First-principles data

1. bare Ru(0001) slab, C atom (in C2H5Zn; bonded to 3 H and C) of the adsorbed product of the step ZnEt2 → ZnEt* + Et*, coverage 0.99 per nm²: PBEsol ΔSCF on r²SCAN+rVV10 geometries (remark: its lab check passed, but had no case like this; the product may have lower forms; a charge-transfer final state, so the main line may lie higher) C 1s BE (vs. EF, one-point calibration to experiment) 284.10 eV